First-principles data

## triclinic Ni2As2O7 (nickel pyroarsenate) [P1]
r2SCAN+U results
bulk over shear modulus: 2.11
longitudinal sound speed: 6.28 km/s
transverse sound speed: 3.38 km/s
mean sound speed: 3.78 km/s
Debye temperature: 499 K
minimum lattice thermal conductivity: 1.4 W/(m K)

## tetragonal Zr2VPdN [P4/mmm]
r2SCAN meta-GGA results
remark: metallic, and in good metals electrons carry most of the heat
bulk over shear modulus: 1.93
longitudinal sound speed: 6.29 km/s
transverse sound speed: 3.48 km/s
mean sound speed: 3.88 km/s
Debye temperature: 461 K
minimum lattice thermal conductivity: 1.2 W/(m K)